DFT results

Fe2Pd3Pt2Ni in No. 38, uniaxial [010] strain of -3% by r2SCAN -> magnetization M 1.04 μB per atom
Sc2MoS in No. 166 by WC -> magnetization M 0.16 μB per atom